Calculations on an O vacancy next to 2 substitutional N on 2 neighboring O sites, near the interface of amorphous HfO<sub>2</sub> on amorphous In<sub>2</sub>O<sub>3</sub> (1.3 angstroms inside the In<sub>2</sub>O<sub>3</sub> (amorphous) from interface 1) with TASK (remark: one site in one model; the glass itself may hold the carrier; a nearby site is lower; a lower state of another sort isn't counted; the same calculation in HSE06 missed its lab check) yield a +4/+2 trap level above the valence band edge of amorphous In<sub>2</sub>O<sub>3</sub> of 0.15 eV.